Simulation summary

rutile SnO2, substitutional mercury impurity at the tin site, charge -1, spin 1/2, about C2h symmetry, nucleus: Sn with 6 O at 2.03 to 2.08 Å, 3.72 Å from the atom with the most spin, mean of 2 alike | DD-PBE0 on HSE06 geometries (remark: rough, as it's sensitive to the k-mesh; the isotropic part lacks core polarization) | isotropic ¹¹⁹Sn hyperfine coupling constant A_iso: 48.2 MHz | axial component b of the tin-119 hyperfine tensor (A∥ = A_iso + 2b): -3.17 MHz
zincblende Si0.5Ge0.5 (F-43m, #216), vacancy-tin pair (V_Si–Sn_Ge), an ordered alloy, charge -1, spin 1/2, about Cs symmetry, nucleus: Sn with 3 Si at 2.73 Å and 3 Ge at 2.94 to 3.02 Å, part of the defect, 3.02 Å from the atom with the most spin | PBEsol on HSE06 geometries (remark: sensitive to the k-mesh; rough, as it's sensitive to the k-mesh; the isotropic part lacks core polarization) | isotropic ¹¹⁹Sn hyperfine coupling constant A_iso: 74.3 MHz | axial component b of the tin-119 hyperfine tensor (A∥ = A_iso + 2b): -1.02 MHz